Calculated properties

[r2SCAN] Sc8FeCo2 (C2/m): Sc 3d electron count per atom (filled states) = 1.9, occupied Sc 3d band center relative to the Fermi level = -1.28 eV, Fe 3d electron count per atom (filled states) = 7.0, occupied Fe 3d band center relative to the Fermi level = -1.30 eV, Co 3d electron count per atom (filled states) = 8.0, occupied Co 3d band center relative to the Fermi level = -1.54 eV
[r2SCAN] Fe3Sn7 (#229): Fe 3d electron count per atom (filled states) = 6.8, occupied Fe 3d band center relative to the Fermi level = -2.65 eV, Sn 5s electron count per atom (filled states) = 1.5, occupied Sn 5s band center relative to the Fermi level = -7.27 eV, Sn 5p electron count per atom (filled states) = 2.6, occupied Sn 5p band center relative to the Fermi level = -3.61 eV